{"compound": "ordered Cs0.5Li0.5Cl", "space_group": "P4/nmm", "method": "r2SCAN", "net moment [μB per atom]": 0.00}
{"compound": "BaHfAs2", "space_group": "P63/mmc", "method": "r2SCAN+rVV10", "net moment [μB per atom]": 0.00}
{"compound": "TcIrB4", "space_group": "P21/m", "method": "r2SCAN+rVV10", "net moment [μB per atom]": 0.00}
{"compound": "CsBrF4", "space_group": "Immm", "method": "r2SCAN", "net moment [μB per atom]": 0.00}